DFT results

[GGA-PBE] ordered Sn0.25Ge0.75O2 (space group Immm): harmonic average of the effective mass of holes over crystal directions = 1.358 m₀
[GGA-PBEsol] rock-salt ClLi, (110) in-plane biaxial strain of +4.5%, no out-of-plane cell relaxation (remark: doubtful): harmonic average of the effective mass of holes over crystal directions = 1.140 m₀
[SCAN] magnesium cadmium calcium selenide (Mg2CdCaSe4) (space group Cm) (remark: doubtful): harmonic average of the effective mass of holes over crystal directions = 1.526 m₀
[LAK] yttrium indium gallium nitride (YInGaN3) (space group C2/m), pressure: 6 GPa: harmonic average of the effective mass of holes over crystal directions = 0.675 m₀
[GGA-PBEsol] scandium indium nitride (Sc2InN3) (space group P-3m1): harmonic average of the effective mass of holes over crystal directions = 0.394 m₀
[GGA-PBE] α-N4Si3, ε_biax = -1% in the (0001) plane (remark: doubtful): harmonic average of the effective mass of holes over crystal directions = 1.473 m₀, elastic strain energy = 3.280 meV per atom
[LDA] rhombohedral KNbO3 (space group R3m) (remark: doubtful): harmonic average of the effective mass of holes over crystal directions = 1.378 m₀
[r²SCAN] ordered Mg0.2Zn0.8O (space group Imm2), under uniaxial strain of +2.4% in the [010] direction (remark: doubtful): harmonic average of the effective mass of holes over crystal directions = 0.747 m₀
[GGA-PBE] BiO6SbTl6 (space group Cm) (remark: doubtful): harmonic average of the effective mass of holes over crystal directions = 1.183 m₀
[GLLB-SC] corundum-type In2O3 (space group R-3c) (remark: doubtful): harmonic average of the effective mass of holes over crystal directions = 1.430 m₀
[rev-vdW-DF2] W3MoSe5Te3 (space group P3m1), +3% shear strain between [11-20] and [0001] (remark: doubtful): harmonic average of the effective mass of holes over crystal directions = 1.271 m₀
[WC] B2S2Te (space group I4_1md), pressure: 4.5 GPa: harmonic average of the effective mass of holes over crystal directions = 0.425 m₀
[GGA-PBEsol] ordered AlAs0.25P0.75 (space group P-43m): harmonic average of the effective mass of holes over crystal directions = 0.311 m₀, isotropic shear modulus μ (Hill approximation) = 44.09 GPa, aggregate Young's modulus Y (VRH) = 112.4 GPa, elastic constant C11 = 122.7 GPa, elastic constant C12 = 63.25 GPa
[PBE+D3(BJ)] ordered Mg0.5Zn0.5Cl2 (space group C2/m), ε_biax = -1.6% in the (100) plane (remark: doubtful): harmonic average of the effective mass of holes over crystal directions = 1.320 m₀
[SCAN] ordered Sc0.5In1.5BN3 (space group Cm): harmonic average of the effective mass of holes over crystal directions = 0.360 m₀
[GGA-PBEsol] ordered Hf0.25Zr0.5Ti0.25O2 (space group C222) (remark: doubtful): harmonic average of the effective mass of holes over crystal directions = 2.755 m₀